compound  symmetry  system  method  remark  highest phonon wavenumber at q = 0 (without LO–TO splitting) [cm-1]
C2 Mn6 O1  Cmmm  -  DFT (PBEsol)  without LO-TO splitting  730
Ti3MoZn2  Cmmm  -  DFT (PBEsol)  without LO-TO splitting  277
Ge2 Ir1 Ni1 Sc1  I-4m2  -  SevenNet-0 (machine-learned potential)  without LO-TO splitting  289
In1 Mg5 Ni1  P4/mmm  -  GAM  without LO-TO splitting  296
C5H4N2O2  P21/m  P = 4 GPa  PET-OMAD-S+D3(BJ) (machine-learned potential)  without LO-TO splitting  3240
Sb5Ga2P6As  R3m  -  SevenNet-l3i5 (machine-learned potential)  without LO-TO splitting  364
W3Nb3Pt2  Pmm2  -  DFT (PBEsol)  without LO-TO splitting  304
Bi2 Ga1 In2 P1  I-4m2  -  DFT-LDA  without LO-TO splitting  279
N2 Sb1 U2  P-3m1  -  SevenNet-0 (machine-learned potential)  without LO-TO splitting  414
C2 Cr1 La1  Amm2  -  DFT (PBEsol)  without LO-TO splitting  1110
CoIr2Pd3  R32  -  SevenNet-0 (machine-learned potential)  without LO-TO splitting  192
IBrCl2  P-1  -  PET-MAD-S 1.6+D3(BJ) (machine-learned potential)  without LO-TO splitting  307
HgMg2S2Se  R3m  -  PET-OMAD-S+D3(BJ) (machine-learned potential)  without LO-TO splitting  344
Ag1 As1 In2 S2  I-4m2  -  DFT (PBEsol)  without LO-TO splitting  290
Ge1 Hf1 Ru1  P-6m2  -  HSE06 hybrid DFT  without LO-TO splitting  255
Ag1 Au1 La2 Si2  P-6m2  -  SevenNet-0 (machine-learned potential)  without LO-TO splitting  257